At the harmonic transition-state theory on RPBE//rev-vdW-DF2 level, BH$_{2}$OC(CF$_{3}$)(CHC(CF$_{3}$)(O))* → hfac* + BH$_{2}$* on Rh(211) (hfac: hexafluoroacetylacetonate) (remark: a lower, chelated state may have been missed) shows a log10 of the forward rate constant in s⁻¹ at 200 °C of 3.0, a log10 of the forward rate constant in s⁻¹ at 300 °C of 4.8 and a log10 of the forward rate constant in s⁻¹ at 400 °C of 6.0.

According to HSE06, the $\mathrm{Y_{Zr}}$ defect in monoclinic ZrO$_{2}$ (charge +1, spin 1, about C1 symmetry, nucleus: O with 3 Zr at 2.07 to 2.14 Å, 5.01 Å from the atom with the most spin) (remark: a lower, rearranged state exists) has a ¹⁷O hyperfine coupling (A$_{xx}$ + A$_{yy}$ + A$_{zz}$)/3 of -2.18 MHz, a uniaxial hyperfine constant b of the oxygen-17 nucleus (A∥ = a + 2b) of -2.25 MHz, an e²qQ/h for ¹⁷O of 0.87 MHz, a η$_{Q}$ of 0.87, a Voronoi spin population of the atom of 0.025 electrons and a s-orbital spin population in the atom's PAW sphere of 0.001 electrons.

At the r²SCAN + one-dimensional multiphonon theory with HSE06 coupling level, a nearest-neighbor $\mathrm{Li_{Ga}}$–$\mathrm{Be_{i}}$ pair in wurtzite GaN (total magnetization (μB): 1 for q = +1, 0 for q = 0) (remark: it has rearranged away from the named sites; the same atoms are lower as another defect; one charge would lose its carrier to a band; depends on the cell's size; such values missed their lab check badly, and real capture can be far faster) shows a σ$_{p}$ (direct multiphonon, 300 K, q = 0) of 3e-17 cm².

According to r²SCAN+rVV10, the reaction O-H* + O-Cu(hfac)* → (O)2Cu* + Hhfac (later ligand exchange; following O-H* + Cu(hfac)2 → O-Cu(hfac)* + Hhfac; the grafted Cu is bonded to one O and one OH of the surface) on amorphous SiO$_{2}$ with 4.1 OH groups per square nanometer (surface supercell of 1.45 nm²) (remark: one patch of a glass that a learned potential made) has a transition-state interatomic distance of the H–O bond made in the reaction of 0.98 Å, a transition-state interatomic distance of the Cu–O bond made in the reaction of 1.89 Å, a TS bond length of the O–H bond that is cleaved of 2.21 Å, a transition-state interatomic distance of the Cu–O bond broken in the reaction, smaller of two values of 2.00 Å, a TS bond length of the longer of the two Cu–O bonds that are cleaved of 3.27 Å and a lower bound on the imaginary mode frequency at the first-order saddle point of 391 1/cm.

According to r²SCAN, an O atom (bonded to 2 In and 2 Ga; 3.02 Å from the defect) at interstitial H (charge +1; as a hydroxyl; nearest metals Ga at 2.4 Å, In at 2.6 Å, In at 2.7 Å, In at 3.0 Å and Ga at 3.1 Å) in amorphous In-Ga-O with In:Ga = 1:2 (remark: not checked against measurements; a learned potential made the glass; without the cell's charged background, about 0.2 eV higher per unit of positive charge; with the core hole its sign may differ) has an O 1s XPS binding energy shift (initial-state approximation) referenced to the mean of all O sites in the defect-free film of 0.38 eV and an initial-state contribution to the O 1s binding energy shift, referenced to the same atom with no defect present of 0.03 eV.

According to r²SCAN+rVV10, the etch step (*N)2(*NH)SiCl + H2O(g) → (*N)2SiCl(OH)···*NH2 (H2O adding across the Si-N back bond (to *NH)) on β-Si$_{3}$N$_{4}$(0001) at surface densities of 6.0 Cl nm⁻² and 6.0 NH nm⁻² (in-plane cell area of 1.50 nm²) (remark: one edge is a state of the slab's back) has a highest occupied orbital energy of the initial slab on the absolute vacuum scale of -6.42 eV and a vacuum-referenced lowest unoccupied eigenvalue of the slab prior to the step of -1.85 eV.

At the DD-PBE0 on HSE06 geometries level, a nearest-neighbor $\mathrm{Hf_{Al}}$–$\mathrm{H_{i}}$ pair in α-Al$_{2}$O$_{3}$ in R-3c (charge +1, spin 1/2, about C1 symmetry, nucleus: O with 1 H at 1.78 Å and 4 Al at 1.89 to 2.01 Å, 1.78 Å from the atom with the most spin) (remark: this charge is never the stable one) shows a ¹⁷O hyperfine coupling (A$_{xx}$ + A$_{yy}$ + A$_{zz}$)/3 of -59.9 MHz, a uniaxial hyperfine constant b of the oxygen-17 nucleus (A∥ = a + 2b) of -18.8 MHz, an e²qQ/h for ¹⁷O of 1.63 MHz and a Voronoi spin population of the atom of 0.106 electrons.

At the LAK with a full core hole on r²SCAN geometries level, an O atom (neighbours Zn at 1.96 Å (which has 4 O), In at 2.11 Å (5 O), In at 2.19 Å (6 O), In at 2.22 Å (6 O)) in amorphous In-Zn-O with In:Zn = 5:1 (defect-free quenched configuration #3, spectral broadening 1 eV, measured ZnO peak used as the energy calibration standard) (remark: such values missed their lab check; a learned potential made the glass) shows an oxygen K-edge XAS onset (0.25 Mb cross-section threshold) of 532.03 eV, a centroid energy of the O K-edge absorption spectrum between 528 and 548 eV of 538.26 eV, an O K-edge XAS peak position (1st of 2 peaks) of 534.3 eV and an O K-edge XAS peak position (peak 2 of 2) of 538.6 eV.

According to RPBE on r²SCAN geometries, Y on Ru's site in amorphous Ru70Ta30 (mean over sites) (remark: not checked against measurements; a learned potential made the glass; only 1 site gave a value; sites were chosen for an easy hop of the host's atom) has a hopping barrier to a neighbouring vacant Ru site of 0.35 eV.

According to LAK on r²SCAN geometries, an O atom (bonded to 1 In and 2 Ga; 2.92 Å from the defect) at an O vacancy holding one H (charge -1; as H on metal; the missing O was bonded to 1 Ga and 3 Zn; nearest metals Zn at 1.6 Å, Zn at 1.8 Å, Ga at 1.9 Å, Zn at 2.0 Å and In at 3.4 Å) in amorphous InGaZnO4 (remark: such values missed their lab check; a learned potential made the glass; metals trap two of the electrons, and in HSE06 such forms are almost never as stable as charge +1) has a nuclear quadrupole coupling constant C_Q of ¹⁷O of 5.14 MHz.

According to LAK ΔSCF on r²SCAN geometries, an O atom (bonded to 1 Al at 1.89 Å, 3 Zr at 2.19 to 2.38 Å and 1 Ti at 2.23 Å; bonded to the added Al; 2.2 Å into the monoclinic ZrO2(010) from the electrode's outer plane) at Al on N's site (2.4 Å into the monoclinic ZrO2(010) from the electrode's outer plane) in a stack of m-ZrO$_{2}$(010) with TiN(001) top and bottom electrodes (remark: atoms' shifts narrowly missed their lab check; one small model of the interface; the stack has a lower, rebuilt form; includes a wider rearrangement of the stack; atoms move off their sites; the stack's own moments are left out; the oxide's binding energies are probably too high) has an O 1s CEBE (zero at E$_{F}$, scale calibrated to one measured line) of 531.75 eV.

At the collision-limit rate theory on r²SCAN-D4//ωB97X-D3(BJ) level, the gas-phase reaction SiH$_{2}$I$_{2}$ + HN(CH$_{3}$)$_{2}$ → SiH$_{2}$IN(CH$_{3}$)$_{2}$ + HI (remark: the same calculation in ωB97M-V missed its lab check on rates; no saddle was found, and the real rate may be far lower) shows a log10 of an upper limit on the rate constant (cm³ molecule⁻¹ s⁻¹) at 100 °C in the high-pressure limit of -11.4, a log10 of an upper limit on the rate constant (cm³ molecule⁻¹ s⁻¹) at 200 °C in the high-pressure limit of -11.2, a log10 of an upper limit on the rate constant (cm³ molecule⁻¹ s⁻¹) at 300 °C in the high-pressure limit of -11.1 and a log10 of an upper limit on the rate constant (cm³ molecule⁻¹ s⁻¹) at 400 °C in the high-pressure limit of -11.0.

At the TASK level, an In vacancy near the interface of Al2O3 on cation-terminated In0.5Ga0.5As(001) (0.3 Å into the In0.5Ga0.5As from interface 2, the lower cation-terminated (001) face of In0.5Ga0.5As against Al2O3, at a site bonded to 2 As + 3 O) (remark: one site in one model; one charge is only metastable; the defect moves or rebonds away from this site; includes a wider rearrangement of the stack; not converged with the cell's size; the same calculation in HSE06 missed its lab check) shows a (+2/+1) charge transition level above the VBM of In$_{0.5}$Ga$_{0.5}$As of -1.15 eV.

At the r²SCAN+rVV10 level, mixed Br/F-terminated Si(100)-(2×1), made from the one-Br-per-dimer-atom surface by replacing 0.8 Br per nm² with F (cell area 1.18 nm²) (remark: this method missed its lab check on level shifts) shows a VBM of the upper half of the slab vs. vacuum of -6.00 eV and a vacuum-referenced CBM projected on the upper half of the slab of -4.74 eV.

At the HSE06 ΔSCF on r²SCAN+rVV10 geometries level, a surface O atom (bonded to 2 Hf, and to Si of the adsorbate; 0.1 Å above the adsorbate-free surface's top heavy atom; one of 2 alike) beside the adsorbed product of the step SiCl3* → SiCl2* + Cl* (earlier: Si2Cl6 dissociates at its bond to SiCl3; SiCl3 = trichlorosilyl) on bare monoclinic-phase HfO$_{2}$ (-111) substrate (adsorbed at an areal density of 0.76/nm²) (remark: its lab check passed, but had no case like this; the product may have lower forms) shows an O 1s BE (vs. E$_{vac}$ of the adsorbate-free surface, one-point calibration to experiment) of 536.78 eV and a ΔBE(O 1s) vs. the substrate peak of 1.30 eV.

According to rev-vdW-DF2, the band of the C-H stretch of CH bonded to two C and Ru (5 modes per cell) at the reacting site after the step RuCp2 → Ru(C5H5)* + C5H5* on bare W(110) (1.1 nm² cell) (remark: the product may have lower forms) has an average interatomic distance in the bonds that stretch of 1.089 Å.

At the optB88-vdW//rev-vdW-DF2 level, the reaction MoCp2Cl2* → MoCpCl2* + (Cp)* on Mo(110) precovered with 9.1 NH per nm² (A = 1.75 nm²) (remark: the same calculation in rev-vdW-DF2 missed its lab check on clean surfaces' barriers; the layer rearranges into a higher form than its reference, and a lower one may exist; an adsorbed state may be short-lived; the layer has a lower arrangement that the search missed; only an estimate, as no saddle converged) shows an energy barrier for the surface reaction from the adsorbed initial state of 0.90 eV.

At the harmonic transition-state theory on RPBE//rev-vdW-DF2 level, the reaction N2H4* → 2 NH2* on Ru(0001) precovered with 9.8 CO per nm² (1.02 nm² cell) (remark: any barrier to entering the layer is left out) shows a log10 of the probability of reaction per impinging gas molecule at 300 °C, provided the layer does not block it of -4.9.

According to HSE06, La on Zr's site next to W on Hf's site in HfZrO4 in Pc (polar orthorhombic phase, Hf and Zr in alternate (001) planes, charge 0, spin 1/2, about C1 symmetry, nucleus: Hf with 7 O at 2.04 to 2.25 Å, 3.84 Å from the atom with the most spin) has a Voronoi spin population of the atom of 0.003 electrons and a d contribution to the site's PAW-sphere spin magnetisation of 0.002 electrons.

According to r²SCAN, Be dissolved in trigonal niobium nitride Nb$_{2}$N in P-31m (element-rich limits at μ$_{i}$ = μ$_{i}$(pure element) or where a vacancy formation energy reaches zero, other compounds neglected) (remark: this method missed its lab check) has an equilibrium activation energy for diffusion by the Nb vacancy mechanism, relative to its most stable site (Nb-rich limit) of 6.83 eV and an equilibrium E$_{a}$ for Nb-vacancy-assisted diffusion from the ground-state site, N-rich of 3.68 eV.

At the r²SCAN on r²SCAN+rVV10 geometries level, a surface O atom (bonded to Zn, and to W of the adsorbate; 0.2 Å above the adsorbate-free surface's top heavy atom) beside the adsorbed product of the step O-H* + WF6 → O-WF5* + HF on hydroxylated wurtzite ZnO(10-10) with 3.0 on-top OH, 3.0 μ-OH and 3.0 H$_{2}$O per square nanometre (adsorbed at an areal density of 0.75/nm²) (remark: the product may have lower forms) shows a ground-state partial charge on O from Bader analysis of -1.01 e.

At the HSE06 on r²SCAN geometries level, an O atom (bonded to 2 Ga and 1 Zn; 2.89 Å from the defect) at an O vacancy (charge +2; the missing O was bonded to 2 Ga and 1 Zn; nearest metals Ga at 2.7 Å, Ga at 3.2 Å, Ga at 3.3 Å, Zn at 3.4 Å and Ga at 3.5 Å) in amorphous Ga-Zn oxide (Ga:Zn = 1:1) (remark: such values missed their lab check; a learned potential made the glass; includes a lasting rearrangement of the glass) shows a nuclear quadrupole coupling constant C_Q of ¹⁷O of 5.26 MHz.

According to LAK on r²SCAN geometries, an O atom (bonded to 2 In and 2 Ga; 2.72 Å from the defect) at an O vacancy holding one H (charge -1; as H on metal; the missing O was bonded to 2 In and 2 Ga; nearest metals Ga at 1.6 Å, Ga at 1.7 Å, In at 2.5 Å, In at 2.9 Å and In at 3.5 Å) in amorphous 3:2:1 indium-gallium-zinc oxide (remark: such values missed their lab check; a learned potential made the glass; metals trap two of the electrons, and in HSE06 such forms are almost never as stable as charge +1; includes a lasting rearrangement of the glass; the sign means little, as η is near 1) has a nuclear quadrupole coupling constant C_Q of ¹⁷O of -2.13 MHz.

According to rev-vdW-DF2, the reaction Si2H6* → 2 SiH3* on Ru/Si-terminated CsCl-type RuSi(110) precovered with 3.1 PF3 per nm² (0.97 nm² cell) (remark: the barrier may be too low, as DFT didn't follow the whole path) has a r‡(Si–Si), breaking bond of 3.22 Å, a ν‡ (magnitude of the imaginary frequency, fixed slab) of 38 1/cm, a Bader charge on the adsorbate in the transition state (net) of 0.26 e and a ZPE difference between transition state and initial state of -0.02 eV.

At the ωB97M-V//r²SCAN+rVV10 with a CCSD(T) cluster correction level, the reaction Ge-H* + SiCl4 → Ge-Cl* + SiHCl3 (ligand's swap with surface hydrogen) on H-passivated Ge(100)-(2×1), each dimer atom bonded to one H (surface supercell of 1.28 nm²) (remark: not checked against measurements) shows an activation barrier from the adsorbed state of 1.77 eV, a transition-state energy relative to the separated reactants of 1.34 eV, a reverse activation energy from the adsorbed products of 1.61 eV and a max(E$_{j}$ − E$_{i}$) over all states i and later states j of the reaction path, including the desorbed state of 1.77 eV.

According to HSE06-D3(BJ)//r²SCAN+rVV10, the reaction P (second layer) + Si (top layer) → P (top layer) + Si (second layer) (direct exchange between the top two layers; the two bonded atoms swap places directly, with no adatom or vacancy to help) on 2×1-reconstructed clean Si(001) surface at +1.5% biaxial in-plane strain (surface supercell of 2.44 nm²) (remark: not checked against measurements; a bare dimer is flat rather than buckled in some state; a higher saddle may lie on the way; its electronic state is in doubt; on this stretched face a flat dimer may be lower) has an energy barrier from a local minimum to a saddle point, largest along the path of 1.63 eV and an E$_{a}$,rev (largest minimum-to-saddle rise) of 2.33 eV.

According to HSE06, the $\mathrm{Mg_{Si}}$ defect in β-SiC (3C polytype, charge -1, spin 1/2, about C3v symmetry, nucleus: Si with 4 C at 1.88 to 1.89 Å, 3.38 Å from the atom with the most spin, mean of 3 alike) has a Voronoi spin population of the atom of -0.001 electrons and a PAW-sphere p spin population of the atom of -0.001 electrons.

At the r²SCAN+rVV10 level, the reaction PH3(g) → PH2* + H* (dissociative adsorption; PH2 goes to the Ga atom and H to the As atom) at two bonded surface atoms (bare Ga and bare As) on clean GaAs(110) (ε$_{∥}$ = +1.5%) (surface supercell of 1.39 nm²) shows a change in activation energy on including ZPE, with the adsorbed state as the initial state of -0.11 eV, a ΔE$_{ZPE}$ of the TS with respect to the separated reactants of -0.04 eV, a zero-point correction to E$_{ads}$ before reaction of 0.07 eV and a ZPE contribution to the overall reaction energy, from the separated reactants to the product of 0.03 eV.

At the r²SCAN level, a Ga atom (bonded to 4 O; 3.44 Å from the defect) at an O vacancy with one H 2.0 Å away (charge -1; as H on metal; the missing O was bonded to 1 In and 2 Ga; the metals nearest to the vacant site are Ga at 1.5 Å, In at 1.6 Å, Ga at 2.3 Å, Ga at 3.3 Å and Zn at 3.6 Å) in amorphous 1:4:1 indium-gallium-zinc oxide (remark: such values missed their lab check; a learned potential made the glass; metals trap two of the electrons, and in HSE06 such forms are almost never as stable as charge +1; the sign means little, as η is near 1) shows a C_Q(⁷¹Ga) of 4.4 MHz and an asymmetry parameter η of the electric field gradient tensor of 0.95.

At the DD-RSH-CAM level, the $\mathrm{Nb_{In}}$ defect in cubic indium aluminum phosphide InAl$_{3}$P$_{4}$ in P-43m (ordered phase of the alloy) shows an emission bandwidth at 300 K for electron capture by a center of charge +1 of 0.24 eV.

According to rev-vdW-DF2, an ordered monolayer of the carboxylic acid C12H24O2 (R-COOH → RCOO* + ½ H2, R = undecyl) on unmodified tantalum (110) (remark: this kind of calculation missed its lab check; at one density or more, a carboxylate has bent over, and binds through its carbon too) has a most favourable monolayer density in terms of energy per molecule (of 3.72, 4.35 and 5.21) of 3.72 molecules/nm².

At the transition-state theory with Eckart tunneling on PBE0-D3(BJ)//ωB97X-D3(BJ) level, the gas-phase oxygen transfer NbHCp2 + N2O → NbH(O)Cp2 + N2 (remark: the same calculation in ωB97M-V missed its lab check on rates; needs a change of spin, so may be far slower; a far lower saddle may exist; overstated, as the saddle lies below the reactants) shows a decadic logarithm of the infinite-pressure rate coefficient in cm³ s⁻¹ molecule⁻¹ for the singlet route at 100 °C of -9.8, a decadic logarithm of the infinite-pressure rate coefficient in cm³ s⁻¹ molecule⁻¹ for the singlet route at 200 °C of -10.6, a decadic logarithm of the infinite-pressure rate coefficient in cm³ s⁻¹ molecule⁻¹ for the singlet route at 300 °C of -11.2 and a decadic logarithm of the infinite-pressure rate coefficient in cm³ s⁻¹ molecule⁻¹ for the singlet route at 400 °C of -11.6.